compound, symmetry, case, functional, remark, result
homogeneous gas-phase protolytic reaction between Nb(OH)2F3 and H2O producing Nb(OH)3F2 and HF, -, -, ωB97X-D3(BJ), -, "activation entropy at 298 K and 1 bar (from separated reactants, singlet path) -154.3 J/(mol K); zero-point contribution to the activation enthalpy (from separated reactants, singlet path) 4.3 kJ/mol"
SiBr2I2* → SiBr2I* + I* on Si-terminated TiSi(210) (b < c < a), -, -, RPBE//rev-vdW-DF2, "it probably has a faster way to split; no saddle, as the path falls straight to the products; further bonds break past the saddle", energy of the proposed path's top relative to the gas-phase reactant -0.53 eV
4H-silicon carbide, -, "Cl substitutional on C, 4H polytype, charge state 0, point group Cs", HSE06 at r2SCAN's lattice, -, mean distance from Cl to 2 Si neighbours (for the defect's Cl) 2.220 Å
Ga-Zn-O in the amorphous phase (Ga:Zn at. ratio 1:1), -, "Ga atom (bonded to 4 O; 3.51 Å from the defect) at an O vacancy holding two H (charge +2; as one H on metal and a hydroxyl; the missing O was bonded to 2 Ga and 1 Zn; nearest metals Ga at 1.9 Å, Ga at 1.9 Å, Ga at 3.5 Å, Zn at 3.8 Å and Ga at 3.8 Å)", r²SCAN, "not checked against measurements; a learned potential made the glass; includes a lasting rearrangement of the glass; without the cell's charged background, about 0.2 eV higher per unit of positive charge; with the core hole its sign may differ", initial-state Ga 1s binding-energy shift (relative to its element's mean in the defect-free film) 0.31 eV; initial-state Ga 1s binding-energy shift (relative to the same atom without the defect) -0.12 eV
diamond (carbon), -, "substitutional O next to substitutional O, charge +1, spin 1/2, about Cs symmetry, nucleus: O with 3 C at 1.50 to 1.53 Å, part of the defect, 2.99 Å from the atom with the most spin", r2SCAN on HSE06 geometries, -, quadrupole coupling eQVzz/h of ¹⁷O 15.6 MHz; net spin on the atom (in its Voronoi cell) 0.003 electrons
S/Ti(0001) penetration TS, -, "S areal density 1.9 × 10¹⁴ cm⁻², lowest-energy subsurface site no deeper than 2.15 Å ↔ lowest-energy site at 2.15–4.3 Å depth", rev-vdW-DF2, "magnetic, but relaxed without spin", largest displacement of a host atom 0.99 Å; strain energy of the host lattice 2.24 eV
diamond cubic Si, Fd-3m, "Sn on Si's site next to interstitial Ni, net spin 1 μB at charge +1 and 0 μB at charge 0", DD-r2SCAN, "the pair isn't bound at some charges; from an extrapolated curve; such barriers missed their lab check, and real ones can be far lower", classical capture barrier from the configuration-coordinate curves (hole capture at charge 0) 0.00 eV
polar orthorhombic (Pca21) Hf0.5Zr0.5O2 with La on 12.5% of the cation sites and Mo on 6.25% of the cation sites, -, "stress-free, one quasi-random Hf13Zr13La4Mo2O64 cell, uniform polarization reversal with oxygen crossing the cation planes, through Pbcm", LDA, not checked against measurements, "switching barrier 147.8 meV per formula unit; energy of the reversed state relative to the start, with the dopants left in place 4.2 meV per formula unit; spontaneous polarization (half the charge switched along c) 74.8 μC/cm²"
clean InP(110) slab, -, "surface In atom (bonded to 3 P, and to C of the adsorbate; level with the adsorbate-free surface's top heavy atom) beside the adsorbed product of the step AlMe3 → AlMe2* + Me*, adsorbed at an areal density of 0.68/nm²", PBEsol ΔSCF on r2SCAN+rVV10 geometries, "its lab check passed, but had no case like this; the product may have lower forms", core-level In 3d5/2 binding-energy shift (relative to the substrate's own line) -0.27 eV
ferroelectric orthorhombic hafnium oxide, -, "H interstitial next to a Ti substitutional on Hf, charge 0, C1 symmetry, local vibrational mode: the 2nd highest of 3, a bend or wag of H across its bond to O", r²SCAN, -, harmonic wavenumber 895 cm-1; harmonic wavenumber (¹⁸O in place of ¹⁶O at an O 0.97 Å from the defect's H) 894 cm-1
HZO, "Pc, monoclinic", "H interstitial next to a W substitutional on Hf, total magnetization (μB): 2 for q = -1, 1 for q = -2, metastable minimum for q = -1", HSE06, such values missed their lab check, "relaxation energy (charge -1, from the geometry of charge -2) 1.20 eV; Huang Rhys factor (charge -1, from the geometry of charge -2) 48; effective phonon energy (charge -1, along the -1/-2 configuration coordinate) 20 meV; relaxation energy (charge -2, from the geometry of charge -1) 1.19 eV; Huang Rhys factor (charge -2, from the geometry of charge -1) 40; effective phonon energy (charge -2, along the -1/-2 configuration coordinate) 24 meV"
"adsorbed SiCl on CoSi(100) (mixed Co/Si termination, O precoverage 10.2 nm⁻²)", -, periodic surface cell of 1.17 square nanometres, RPBE//rev-vdW-DF2, the same calculation in rev-vdW-DF2 missed its lab check on clean surfaces; the surface itself rearranges; the layer rearranges into a lower form than its reference; an adsorbed state may be short-lived; may include a further rebuilding of the surface, "formation energy (against SiH4(g), HCl(g) and H2(g)) -0.86 eV; change in adsorption energy from the clean surface (positive if weaker) -0.03 eV"